Q: What does vdW-DF-cx give for CdMgSSe [P3m1] (+1.2% biaxial strain in the (10-10) plane)?
A: The atomic volume is 26.5 Å³ per atom.

Task: estimate the PBE0@PBE result for NbTaK2O6 [Amm2].
Answer: calculated VBM–CBM gap 4.57 eV
As measured, KTa0.5Nb0.5O3 (alloy) has a band gap of 3.6 eV.

Task: estimate the DFT-PBEsol result for ordered Ga0.75In0.25N [P-43m].
Answer: incompressibility 171 GPa

Q: What does DFT-PBEsol give for FeCo [Cmm2]?
A: The lattice parameter a is 2.784 angstrom, the lattice constant b is 3.960 angstrom, the lattice parameter c is 11.82 angstrom, the mass per unit volume is 8.774 g/cc, the mean nearest-neighbor separation is 2.407 angstrom and the shortest Co nearest-neighbour distance is 2.400 angstrom.
In experiments on FeCo (wairauite, Pm-3m), the density is 8.23 g/cm³ (calculated from X-ray cell).